the study of doping limits (r2SCAN, against HSE06's band edges) gives BaCu2O2 (I41/amd) an n-type doping limit below the conduction band minimum of 0.95 eV.

the study of doping limits (r2SCAN+rVV10, against HSE06's band edges) predicts that chalcopyrite-type zinc tin phosphide has an n-type doping limit below the conduction band minimum of 0.29 eV and a p-type doping limit above the VBM of -0.02 eV.

the study of doping limits (r2SCAN, against HSE06's band edges) predicts that Na2PtS2 (Cmc21) has an n-type doping limit below the conduction band minimum of 0.313 eV and a p-type doping limit above the VBM of -0.68 eV.

the study of doping limits (r2SCAN, against HSE06's band edges) predicts that Zn2SnSiN4 (Pmn21) has an n-type doping limit below the conduction band minimum of 0.18 eV and a p-type doping limit above the VBM of 0.79 eV.

the study of doping limits (r2SCAN, against HSE06's band edges) gives silver zinc tin sulfide (I-42m) an n-type doping limit below the conduction band minimum of 0.22 eV and a p-type doping limit above the VBM of 0.07 eV.

the study of doping limits (r2SCAN+rVV10, against HSE06's band edges) gives Cu2HgSiS4 (Pmn21) an n-type doping limit below the conduction band minimum of 0.733 eV and a p-type doping limit above the VBM of 0.14 eV.

the study of doping limits (r2SCAN, against HSE06's band edges) gives PdV2O6 (C2/c) an n-type doping limit below the conduction band minimum of -0.22 eV and a p-type doping limit above the VBM of 0.31 eV.

the study of doping limits (r2SCAN+rVV10, against HSE06's band edges) gives Mg2Ga2Se4S (P-3m1) an n-type doping limit below the conduction band minimum of 0.21 eV and a p-type doping limit above the VBM of 0.05 eV.

the study of doping limits (r2SCAN, against HSE06's band edges) predicts that tetragonal spinel LiZnNbO4 (P4322) has an n-type doping limit below the conduction band minimum of 0.51 eV and a p-type doping limit above the VBM of 2.05 eV.

the study of doping limits (r2SCAN+rVV10, against HSE06's band edges) predicts that BiMgScSe4 (P2/m) has an n-type doping limit below the conduction band minimum of 0.91 eV, a p-type doping limit above the VBM of 0.09 eV and a larger of the n-type and p-type doping limits of 0.91 eV.

the study of doping limits (r2SCAN, against HSE06's band edges) gives Zn2GeS4 (I-42m) an n-type doping limit below the conduction band minimum of 0.96 eV, a p-type doping limit above the VBM of 0.79 eV and a larger of the n-type and p-type doping limits of 0.96 eV.

the study of doping limits (r2SCAN, against HSE06's band edges) gives wurtzite-stannite Cu2CdSiSe4 an n-type doping limit below the conduction band minimum of 0.69 eV and a p-type doping limit above the VBM of 0.10 eV.

the study of doping limits (r2SCAN+rVV10, against HSE06's band edges) gives YInTe3 (Cmc21) an n-type doping limit below the conduction band minimum of -0.05 eV and a p-type doping limit above the VBM of 0.04 eV.

the study of doping limits (r2SCAN+rVV10, against HSE06's band edges) gives In4S3 (Pnnm) an n-type doping limit below the conduction band minimum of -0.05 eV and a p-type doping limit above the VBM of 0.51 eV.

the study of doping limits (r2SCAN+rVV10, against HSE06's band edges) gives MgZrN2 (I41/amd) an n-type doping limit below the conduction band minimum of -0.57 eV, a p-type doping limit above the VBM of 1.18 eV and a larger of the n-type and p-type doping limits of 1.18 eV.

the study of doping limits (r2SCAN, against HSE06's band edges) predicts that Cu2HgGeSeS3 (Cm) has an n-type doping limit below the conduction band minimum of 0.14 eV and a p-type doping limit above the VBM of 0.18 eV.

the study of doping limits (r2SCAN+rVV10, against HSE06's band edges) gives CsAuSnS3 (P4/mcc) an n-type doping limit below the conduction band minimum of 0.90 eV.

the study of doping limits (r2SCAN+rVV10, against HSE06's band edges) gives lithium nitrate (R-3c) an n-type doping limit below the conduction band minimum of 0.71 eV and a p-type doping limit above the VBM of 2.04 eV.

the study of doping limits (r2SCAN+rVV10, against HSE06's band edges) gives LaBiOS2 (P4/nmm) an n-type doping limit below the conduction band minimum of -0.46 eV and a p-type doping limit above the VBM of 0.69 eV.

the study of doping limits (r2SCAN+rVV10, against HSE06's band edges) predicts that MgAl2Te2S2 (R-3m) has an n-type doping limit below the conduction band minimum of 0.36 eV, a p-type doping limit above the VBM of 1.09 eV and a min(n-type doping limit below CBM, p-type doping limit above VBM) of 0.36 eV.

the study of doping limits (r2SCAN, against HSE06's band edges) gives AgInTeS (I212121) an n-type doping limit below the conduction band minimum of -0.02 eV.

the study of doping limits (r2SCAN, against HSE06's band edges) predicts that Be2Ge2SbP3 (C2) has an n-type doping limit below the conduction band minimum of 0.22 eV and a p-type doping limit above the VBM of -0.35 eV.

the study of doping limits (r2SCAN, against HSE06's band edges) gives CaNb2O4 (Pbcm) an n-type doping limit below the conduction band minimum of 0.35 eV and a p-type doping limit above the VBM of -1.20 eV.

the study of doping limits (r2SCAN, against HSE06's band edges) gives CdAl2SnAs4 (I-42m) an n-type doping limit below the conduction band minimum of 0.27 eV and a p-type doping limit above the VBM of 0.32 eV.